Simulation summary

According to r2SCANh, MnPO4 [C2/c] has a band gap by r2SCANh of 2.22 eV and an excess of the least direct gap over the band gap by r2SCANh of 0.00 eV.
According to r2SCANh, Mn2(CO3)(SeO3) [Pmn21] has a band gap by r2SCANh of 4.89 eV and an excess of the least direct gap over the band gap by r2SCANh of 0.00 eV.
According to r2SCANh, Ca₂Fe₃O₇ [P1̄, no. 2] has a band gap by r2SCANh of 1.49 eV and an excess of the least direct gap over the band gap by r2SCANh of 0.15 eV.
According to r2SCANh, Li₂FeO₃ [C2/m, no. 12] has a band gap by r2SCANh of 1.92 eV and an excess of the least direct gap over the band gap by r2SCANh of 0.03 eV.